Computed values

Q: What does r2SCAN meta-GGA give for a Ga atom (bonded to 5 O; 3.55 Å from the defect) at an O vacancy (charge +2; the missing O was bonded to 3 Ga; nearest metals Ga at 1.8 Å, Ga at 2.0 Å, Ga at 2.4 Å, Ga at 3.2 Å and Ga at 3.2 Å) in a-Ga-Zn-O (cation ratio Ga:Zn = 5:1) (remark: such values missed their lab check; a learned potential made the glass; the sign means little, as η is near 1)?
A: The C_Q (e²qQ/h) of ⁷¹Ga is -16.1 MHz and the electric field gradient asymmetry parameter is 0.98.